Calculated properties

gaseous InOCl, name: chlorooxoindium by binary-encounter-Bethe (BEB) theory on G0W0 levels//ωB97X-D3(BJ) (remark: not checked against measurements) → electron-impact TICS at 10 eV 0.0184 Å², electron-impact TICS at 12 eV 0.434 Å², electron-impact TICS at 15 eV 1.56 Å², electron-impact TICS at 20 eV 3.60 Å², electron-impact TICS at 30 eV 6.23 Å², electron-impact TICS at 50 eV 8.70 Å²
amorphous In-Ga-Zn oxide (In:Ga:Zn = 2:1:3), In atom (neighbours O at 2.07, 2.11, 2.12, 2.22 and 2.52 Å; nearest metal Zn at 3.02 Å; 3.57 Å from the defect) at an O vacancy (charge +2; the missing O was bonded to 3 In and 1 Zn; nearest metals In at 2.1 Å, In at 2.4 Å, In at 2.7 Å, Zn at 2.8 Å and Zn at 3.4 Å) by HSE06 on r2SCAN geometries (remark: such values missed their lab check, which had only other elements; a learned potential made the glass; includes a lasting rearrangement of the glass) → nuclear quadrupole interaction constant C_Q(¹¹⁵In) -242 MHz, asymmetry parameter η of the electric field gradient tensor 0.62
amorphous In-Zn oxide (In:Zn = 5:1), O atom (of a hydroxyl; neighbours In at 2.20 Å (which has 6 O), In at 2.23 Å (6 O), In at 2.29 Å (6 O); H at 0.995 Å; 1.0 Å from the defect) at interstitial H (charge +1; as a hydroxyl; nearest metals In at 2.6 Å, In at 2.7 Å, In at 2.7 Å, In at 2.8 Å and In at 3.0 Å), 1 eV broadening, energy scale calibrated to ZnO's measured peak by r2SCAN with half a core hole (remark: not checked against measurements; a learned potential made the glass) → O K-edge absorption cross section at the 1st of 2 peaks 0.82 Mb, O K-edge XAS peak cross-section (peak 2 of 2) 1.74 Mb
dissociation of adsorbed RhCl(CO)2 to adsorbed RhCl(CO) and CO on the Rh(111) surface with CH3 preadsorbed at a coverage of 6.0 nm⁻², slab cell with a surface area of 1.01 nm² by RPBE//rev-vdW-DF2 (remark: the barrier may be too high, as the path starts above the reactants' lowest state; the layer rearranges into a higher form than its reference, and a lower one may exist; the search may have missed a lower arrangement of the layer; any barrier to entering the layer is left out) → saddle-point energy with respect to the gaseous reactant -0.41 eV
hexagonal La2O3 (P-3m1), Zr on La's site next to interstitial O, charge 0, spin 1/2, about Cs symmetry, nucleus: La with 7 O at 2.37 to 2.72 Å, 2.42 Å from the atom with the most spin by r2SCAN on HSE06 geometries (remark: this charge is never the stable one) → Voronoi atomic spin population ρ 0.016 electrons
monoclinic HfO2, zirconium-oxygen pair (Zr_Hf–O_i), charge +1, spin 1/2, about C1 symmetry, nucleus: Hf with 7 O at 2.05 to 2.26 Å, 3.22 Å from the atom with the most spin by DD-PBE0 on HSE06 geometries (remark: this charge is never the stable one; the isotropic part lacks core polarization) → ¹⁷⁷Hf isotropic hyperfine parameter a_iso -5.39 MHz, ¹⁷⁷Hf anisotropic hyperfine parameter b (A∥ = a + 2b) 0.39 MHz
h-BN (No. 194), aluminum-silicon pair (Al_B–Si_B), at the measured lattice, charge 0, spin 1/2, about C1 symmetry, nucleus: N with 3 B at 1.44 to 1.45 Å, 3.12 Å from the atom with the most spin by r2SCAN on HSE06 geometries → ¹⁴N NQCC -0.07 MHz, Voronoi atomic spin population ρ 0.058 electrons
alpha-quartz SiO2, aluminum-sodium pair (Al_Si–Na_i), charge +1, spin 1/2, about C1 symmetry, nucleus: O with 1 Si at 1.68 Å and 1 Al at 1.81 Å, with the most spin by DD-PBE0 on HSE06 geometries (remark: HSE06, which gave the structure, may spread the hole too far) → ¹⁷O Fermi contact term -60.4 MHz, axial component of the ¹⁷O hyperfine tensor, (A∥ − A_iso)/2 -121 MHz, ¹⁷O quadrupole coupling constant -13.0 MHz, Voronoi atomic spin population ρ 0.785 electrons
single interstitial Ru atom in a-Y2O3, net charge +4, Fermi energy at midgap, cell average over ground-state sites by DD-PBE0 on r2SCAN geometries (remark: not checked against measurements; a learned potential made the glass; the glass settled further in some cells) → solution energy referenced to the isolated Ru atom -2.30 eV
the fourth intermediate in the aqueous cleavage of the Si-N bond of Si(NH2)F2-NHSiH3 (a cluster model of silicon nitride) by H3PO4 with H3O⁺, 3 further explicit waters, etchant at 1 mol/L, its parts already together, associative path; at this point: adduct by ωB97M-V/SMD//B3LYP-D4 → Si-N Wiberg bond order (bond to the leaving group) 0.46, IAO atomic charge at the Si centre 1.89 e, IAO charge q(N) of the leaving atom -0.92 e
H/Si0.5Ge0.5(100)-(2×1) at a coverage of 1 H per dimer atom, recoil ejection of Ge from the surface, Ge launched straight out along the surface normal, 3×Ge-Ge + 1×Ge-Si bonds, 2.66 Å under the highest atom, A = 1.22 nm², T = 0 K by RPBE on r2SCAN geometries (remark: not checked against measurements) → rigid dissociation energy for loss of neutral Ge (no atoms relaxed) 6.73 eV
cleavage of the Si–O bond by H2O2 (O–O bond retained) in water for the SiF3-OSi(OH)3 cluster model of SiO2, associative attack at 1 molar etchant, with 3 more water molecules included explicitly by r2SCAN-D4/SMD//B3LYP-D4 (remark: this method missed its lab check) → ΔG of the reactant complex vs. separated reactants (25 °C) 9.5 kJ mol⁻¹, G_rel of the Si–O bond-forming, H-transfer transition state TS1 (25 °C, zero at separated reactants) 18.4 kJ mol⁻¹, Gibbs free energy of the first intermediate (adduct) relative to the separated reactants at 25 °C 12.0 kJ mol⁻¹, Gibbs free energy change ΔG on going from the separated reactants to the second TS (Si–O bond formation) at 25 °C 44.9 kJ mol⁻¹, free energy of intermediate 2 (an adduct) with respect to the isolated reactants at 25 °C 30.0 kJ mol⁻¹, ΔG(separated reactants → H-transfer TS3) at 25 °C 37.8 kJ mol⁻¹